Simulation summary

At the r²SCAN-D4/SMD//B3LYP-D4 level, the aqueous cleavage of the Si-O bond of SiH-O at a corner of the cage Si4O6, whose other corners bear H (a cluster model of hydrogen silsesquioxane) by HF (3 additional explicit water molecules, 1 M etchant, associative mechanism) (remark: this method missed its lab check; in ωB97M-V/SMD it lies below a neighboring minimum, so is no barrier from that side) shows a ΔG(TS2, Si–O cleavage + 2 H transfers) vs. separated reactants at 25 °C of 8.1 kJ mol⁻¹.